First-principles data

## an O vacancy with added 2 H near the interface of amorphous HfO2 on amorphous In3GaZn2O8, 2.9 Å into the amorphous In3GaZn2O8 from interface 1
HISS results
remark: one site in one model; shallow levels aren't counted; the passivant doesn't stay bonded at the defect; includes a wider rearrangement of the stack
stable charge with the Fermi level at the VBM of amorphous In3GaZn2O8: 4 e
stable charge with the Fermi level at the CBM of amorphous In3GaZn2O8: 2 e

## defect complex V_O + 2 H near the heterointerface of an amorphous Al2O3 film on amorphous In3GaZn2O8, in the amorphous In3GaZn2O8, 6.7 Å away from interface 2
TASK results
remark: one site in one model; shallow levels aren't counted; the passivant doesn't stay bonded at the defect; the defect moves or rebonds away from this site
stable charge with the Fermi level at the VBM of amorphous In3GaZn2O8: 4 e
stable charge with the Fermi level at the CBM of amorphous In3GaZn2O8: 2 e